| Formula | Space group | Functional | Remark | Energy of mixing from Ba4SbSe2Br and Pb4SbSe2Br in the I4/mmm structure [meV/atom] |
|---|---|---|---|---|
| Pb2Ba2SbSe2Br | I4/mmm | DFT (PBEsol) | doubtful: the cell and its end members may not have kept one structure | 20.30 |